At the r²SCAN on r²SCAN+rVV10 geometries level, a surface O atom (bonded to H and Si, and to Zr of the adsorbate; donating an H bond to O; 0.1 Å above the adsorbate-free surface's top heavy atom; one of 2 alike) beside intact adsorbed ZrCl4 on hydroxylated α-quartz SiO₂(0001) (9.7 geminal OH/nm²) (adsorbate coverage of 0.70 per nm²) shows a ground-state Bader charge of O of -1.50 e, a net Bader charge of the core-ionized oxygen atom, core-hole charge included of -0.91 e and an initial-state O 1s CLS range over like atoms (max − min) of 0.05 eV.